At the rev-vdW-DF2 level, an ordered monolayer of the alkene C14H28 (Si-H* + R-CH=CH2 → Si-CH2CH2R*, R = dodecyl) on H–Si(111) (one H on each surface Si) (5.21 molecules/nm², 2 per cell) (remark: this kind of calculation missed its lab check; such tilts were far too large) shows an average chain tilt angle with respect to the surface normal of 39 deg.
According to rev-vdW-DF2, an ordered monolayer of the alkyne C8H6 (R-C≡CH → RCC* + ½ H2, R = phenyl) on clean ruthenium (0001) surface (3.97 molecules/nm², 2 per cell) (remark: this kind of calculation missed its lab check; such tilts were far too large) has an average chain tilt angle with respect to the surface normal of 21 deg.
According to rev-vdW-DF2, an ordered monolayer of the aminosilane C8H21NSi (O-H* + R-SiMe2(NMe2) → O-SiMe2R* + HNMe2, R = butyl) on hydroxylated α-Al$_{2}$O$_{3}$(0001) (15.3 bridging OH/nm²) (2.56 molecules/nm², 2 per cell) (remark: this kind of calculation missed its lab check; such tilts were far too large) has an average chain tilt angle with respect to the surface normal of 23 deg.
According to rev-vdW-DF2, an ordered monolayer of the phosphonic acid C11H25O4P (R-PO(OH)2 → RPO3H* + H*, R = 11-hydroxyundecyl, H* on a surface anion) on clean (111) facet of Cu$_{2}$O (4.84 molecules/nm², 3 per cell) (remark: this kind of calculation missed its lab check; such tilts were far too large; a non-stoichiometric surface may be more stable; not every molecule is bonded to the surface; protons moved, so the layer isn't quite the equation's product; includes a rearrangement of the surface) has an average chain tilt angle with respect to the surface normal of 28 deg.
According to rev-vdW-DF2, an ordered monolayer of the phosphonic acid C10H6F17O3P (R-PO(OH)2 → RPO3H* + H*, R = 1H,1H,2H,2H-perfluorodecyl, H* on a surface anion) on adsorbate-free monoclinic HfO$_{2}$(-111) surface (3.44 molecules/nm², 3 per cell) (remark: this kind of calculation missed its lab check; such tilts were far too large) has an average chain tilt angle with respect to the surface normal of 30 deg.
At the rev-vdW-DF2 level, an ordered monolayer of the amine C4H11N (R-NH2 → RNH2*, R = butyl) on clean molybdenum (110) surface (4.09 molecules/nm², 2 per cell) (remark: this kind of calculation missed its lab check; such tilts were far too large) shows an average chain tilt angle with respect to the surface normal of 46 deg.
At the rev-vdW-DF2 level, an ordered monolayer of the phosphonic acid C12H11O3P (R-PO(OH)2 → RPO3H* + ½ H2, R = biphenyl-4-yl) on clean copper (111) surface (5.21 molecules/nm², 2 per cell) (remark: this kind of calculation missed its lab check; such tilts were far too large) shows an average chain tilt angle with respect to the surface normal of 14 deg.
At the rev-vdW-DF2 level, an ordered monolayer of the phosphonic acid C12H27O3P (R-PO(OH)2 → RPO3* + H2, R = dodecyl) on clean tantalum (110) surface (5.21 molecules/nm², 2 per cell) (remark: this kind of calculation missed its lab check; such tilts were far too large) shows an average chain tilt angle with respect to the surface normal of 26.5 deg.
According to rev-vdW-DF2, an ordered monolayer of the thiol C10H5F17S (R-SH → RS* + ½ H2, R = 1H,1H,2H,2H-perfluorodecyl) on clean (100) facet of TiN (3.2 molecules/nm², 2 per cell) (remark: this kind of calculation missed its lab check; such tilts were far too large) has an average chain tilt angle with respect to the surface normal of 37 deg.
According to rev-vdW-DF2, an ordered monolayer of the carboxylic acid C11H5F17O2 (R-COOH → RCOO* + H*, R = 1H,1H,2H,2H-perfluorodecyl, H* on a surface anion) on clean (101) facet of anatase-phase TiO$_{2}$ (3.45 molecules/nm², 2 per cell) (remark: this kind of calculation missed its lab check; such tilts were far too large) has an average chain tilt angle with respect to the surface normal of 28.5 deg.
At the rev-vdW-DF2 level, an ordered monolayer of the alkyne C6H10 (R-C≡CH → RCC* + ½ H2, R = butyl) on bare W(110) (4.04 molecules per nm², 2 per cell) (remark: this kind of calculation missed its lab check; such tilts were far too large) shows an average chain tilt angle with respect to the surface normal of 45.5 deg.
At the rev-vdW-DF2 level, an ordered monolayer of the sulfonic acid C6H6O3S (R-SO3H → RSO3* + H*, R = phenyl, H* on a surface anion) on adsorbate-free monoclinic WO$_{3}$(001) surface (3.69 molecules/nm², 2 per cell) (remark: this kind of calculation missed its lab check; such tilts were far too large; protons moved, so the layer isn't quite the equation's product) shows an average chain tilt angle with respect to the surface normal of 28.5 deg.
According to rev-vdW-DF2, an ordered monolayer of the phosphonic acid C8H19O3P (R-PO(OH)2 → RPO3H* + ½ H2, R = octyl) on clean iridium (111) surface (4.49 molecules/nm², 2 per cell) (remark: this kind of calculation missed its lab check; such tilts were far too large) has an average chain tilt angle with respect to the surface normal of 33 deg.
At the rev-vdW-DF2 level, an ordered monolayer of the phosphonic acid C8H19O3P (R-PO(OH)2 → RPO3* + H2, R = octyl) on clean gold (111) surface (3.92 molecules/nm², 2 per cell) (remark: this kind of calculation missed its lab check; such tilts were far too large; without the herringbone reconstruction) shows an average chain tilt angle with respect to the surface normal of 45 deg.
According to rev-vdW-DF2, an ordered monolayer of the alcohol C12H26O (R-OH → RO* + H*, R = dodecyl, H* on a surface anion) on bare monoclinic ZrO2(-111) (4.51 molecules per nm², 2 per cell) (remark: this kind of calculation missed its lab check; such tilts were far too large; protons moved, so the layer isn't quite the equation's product) has an average chain tilt angle with respect to the surface normal of 41 deg.
According to rev-vdW-DF2, an ordered monolayer of the thiol C4H10S (R-SH → RS* + H*, R = butyl, H* on a surface anion) on bare wurtzite ZnO(10-10) (4.47 molecules/nm², 3 per cell) (remark: this kind of calculation missed its lab check; such tilts were far too large) has an average chain tilt angle with respect to the surface normal of 35.3 deg.